Task: estimate the PBEsol result for the band of the scissor of CH2 bonded to C and N (mixed with the antisymmetric deformation of CH3 bonded to C; 2 modes per cell) at the reacting site after the step O-H* + SiMe3(NEt2) → O-SiMe2(NEt2)* + CH4 on α-cristobalite SiO2(101) with 4.9 single silanols per nm² (1.6 nm² cell) (remark: not checked against measurements; the product may have lower forms).
Answer: infrared intensity per cell for polarization perpendicular to the surface 1.5 km/mol